Simulation summary

Q: What does rVV10 give for monoclinic Sb₂Te₅ [No. 12] (remark: without LO-TO splitting)?
A: The maximum zone-center phonon frequency (no LO-TO splitting) is 164 cm⁻¹.

Task: estimate the rVV10 result for trigonal Mn₂NiO₈ [No. 147] (remark: without LO-TO splitting).
Answer: maximum zone-center phonon frequency (no LO-TO splitting) 984 cm⁻¹

Task: estimate the DFT (PBEsol) result for Ga4AlPSb4 [R3m] (remark: without LO-TO splitting).
Answer: maximum zone-center phonon frequency (no LO-TO splitting) 415 cm⁻¹

Q: What does DFT (PBEsol) give for orthorhombic Rb₂PdF₃Cl [No. 38] (remark: without LO-TO splitting)?
A: The maximum zone-center phonon frequency (no LO-TO splitting) is 511 cm⁻¹.

Q: What does DFT (PBEsol) give for ZnGaSnSb3 [Imm2] (remark: without LO-TO splitting)?
A: The maximum zone-center phonon frequency (no LO-TO splitting) is 209 cm⁻¹.

Task: estimate the PET-OMAD-S (machine-learned potential) result for WRh3 [Pm-3m] (remark: without LO-TO splitting).
Answer: maximum zone-center phonon frequency (no LO-TO splitting) 219 cm⁻¹

Q: What does DFT (PBEsol) give for tetragonal Sc₄RhGa₃ [No. 123] (remark: without LO-TO splitting)?
A: The maximum zone-center phonon frequency (no LO-TO splitting) is 275 cm⁻¹.

Task: estimate the MACE-MPA-0 (machine-learned potential) result for CaRhPtGa2 [P4/nmm] (remark: without LO-TO splitting).
Answer: maximum zone-center phonon frequency (no LO-TO splitting) 206 cm⁻¹

Q: What does SevenNet-0 (machine-learned potential) give for monoclinic Ta₂CoSi₂ [No. 12] (remark: without LO-TO splitting)?
A: The maximum zone-center phonon frequency (no LO-TO splitting) is 434 cm⁻¹.

Task: estimate the rVV10 result for Zr3VSe8 [R-3m] (remark: without LO-TO splitting).
Answer: maximum zone-center phonon frequency (no LO-TO splitting) 250 cm⁻¹

Task: estimate the PET-OMAD-S (machine-learned potential) result for BaRh4Sn6 [I-42m] (remark: without LO-TO splitting).
Answer: maximum zone-center phonon frequency (no LO-TO splitting) 235 cm⁻¹

Q: What does MACE-MPA-0 (machine-learned potential) give for RbKSb2S4 [C2] (remark: without LO-TO splitting)?
A: The maximum zone-center phonon frequency (no LO-TO splitting) is 320 cm⁻¹.

Task: estimate the MEAM (force field) result for Ti4Co [I4/m] (remark: doubtful: it relaxed to a cell whose proportions differ from the given one's by over 8%; without LO-TO splitting).
Answer: maximum zone-center phonon frequency (no LO-TO splitting) 322 cm⁻¹

Task: estimate the DFT (PBEsol) result for Ta2Mn [I4/mmm] (remark: without LO-TO splitting).
Answer: maximum zone-center phonon frequency (no LO-TO splitting) 260 cm⁻¹

Q: What does rVV10 give for orthorhombic CdSnSCl₂ [No. 63] (remark: without LO-TO splitting)?
A: The maximum zone-center phonon frequency (no LO-TO splitting) is 318 cm⁻¹.

Q: What does DFT (PBEsol) give for Rb3Li2I5 [Immm] (remark: without LO-TO splitting)?
A: The maximum zone-center phonon frequency (no LO-TO splitting) is 307 cm⁻¹.

Task: estimate the PET-OMat-S (machine-learned potential) result for AgCu7 [P4/mmm] (remark: without LO-TO splitting).
Answer: maximum zone-center phonon frequency (no LO-TO splitting) 241 cm⁻¹

Task: estimate the DFT (PBEsol) result for La4YGa5 [P4/mmm] (remark: without LO-TO splitting).
Answer: maximum zone-center phonon frequency (no LO-TO splitting) 154 cm⁻¹

Task: estimate the PET-OMat-S (machine-learned potential) result for orthorhombic Hf₆In₅Sb [No. 65] (remark: without LO-TO splitting).
Answer: maximum zone-center phonon frequency (no LO-TO splitting) 162 cm⁻¹

Task: estimate the DFT (PBEsol) result for Ba4Ag2N [P21/m] (remark: without LO-TO splitting).
Answer: maximum zone-center phonon frequency (no LO-TO splitting) 356 cm⁻¹

Task: estimate the DFT (PBEsol) result for tetragonal CoNi₄Cu [No. 123] (remark: without LO-TO splitting).
Answer: maximum zone-center phonon frequency (no LO-TO splitting) 297 cm⁻¹

Task: estimate the PET-OMat-S (machine-learned potential) result for orthorhombic BaPd₅Ga₂ [No. 71] (remark: without LO-TO splitting).
Answer: maximum zone-center phonon frequency (no LO-TO splitting) 245 cm⁻¹

Q: What does DFT (PBEsol) give for tetragonal Ti₂PtSi₂ [No. 127] (remark: without LO-TO splitting)?
A: The maximum zone-center phonon frequency (no LO-TO splitting) is 491 cm⁻¹.

Task: estimate the DFT (PBEsol) result for tetragonal TiRhPtAu [No. 119] (remark: without LO-TO splitting).
Answer: maximum zone-center phonon frequency (no LO-TO splitting) 214 cm⁻¹

Task: estimate the DFT (PBEsol) result for trigonal InB₃N₄ [No. 156] (remark: without LO-TO splitting).
Answer: maximum zone-center phonon frequency (no LO-TO splitting) 1194 cm⁻¹

Q: What does DFT (LDA) give for triclinic AuAlClBr₃ [No. 1] (remark: without LO-TO splitting)?
A: The maximum zone-center phonon frequency (no LO-TO splitting) is 483 cm⁻¹.

Q: What does DFT (PBEsol) give for tetragonal VWGe₄ [No. 123] (remark: without LO-TO splitting)?
A: The maximum zone-center phonon frequency (no LO-TO splitting) is 261 cm⁻¹.

Q: What does PET-OMat-S (machine-learned potential) give for orthorhombic Hf₃Ni₂Zn₉ [No. 71] (remark: without LO-TO splitting)?
A: The maximum zone-center phonon frequency (no LO-TO splitting) is 244 cm⁻¹.

Q: What does SevenNet-0 (machine-learned potential) give for monoclinic ScHf₂Zn₉ [No. 12] (remark: without LO-TO splitting)?
A: The maximum zone-center phonon frequency (no LO-TO splitting) is 273 cm⁻¹.

Q: What does DFT (PBEsol) give for triclinic Sr₃Zn₃Ga [No. 2] (remark: without LO-TO splitting)?
A: The maximum zone-center phonon frequency (no LO-TO splitting) is 174 cm⁻¹.

Task: estimate the DFT (PBEsol) result for orthorhombic Ti₂CrCN₂ [No. 71] (remark: without LO-TO splitting).
Answer: maximum zone-center phonon frequency (no LO-TO splitting) 684 cm⁻¹

Q: What does MACE-MPA-0 (machine-learned potential) give for monoclinic Pb₄CdTe₅ [No. 12] (remark: without LO-TO splitting)?
A: The maximum zone-center phonon frequency (no LO-TO splitting) is 133 cm⁻¹.